DFT results

Calculations on a native C interstitial complexed with an interstitial O atom in 4H-SiC [P6$_{3}$mc] (4H polytype, charge -1, spin 1/2, about Cs symmetry, nucleus: C with 4 Si at 1.84 to 1.91 Å, 2.74 Å from the atom with the most spin, mean of 2 alike) with hybrid DFT (HSE06) yield a ¹³C Fermi contact term a of 30.4 MHz, a dipolar part of the ¹³C hyperfine interaction, (A∥ − A$_{iso}$)/2 of 2.69 MHz, a site spin magnetisation (Voronoi-cell integration) of 0.029 electrons, an integrated s spin density inside the atomic PAW sphere of 0.004 electrons and a p contribution to the site's PAW-sphere spin magnetisation of 0.013 electrons.

With hybrid DFT (HSE06), we obtain for Cl on C's site in C [Fd-3m] (charge +2, spin 1/2, about C3v symmetry, nucleus: C with 4 C at 1.51 to 1.55 Å, 4.29 Å from the atom with the most spin, mean of 3 alike) a ¹³C Fermi contact term a of 8.00 MHz, a dipolar part of the ¹³C hyperfine interaction, (A∥ − A$_{iso}$)/2 of 0.48 MHz, a site spin magnetisation (Voronoi-cell integration) of 0.006 electrons and an integrated s spin density inside the atomic PAW sphere of 0.001 electrons.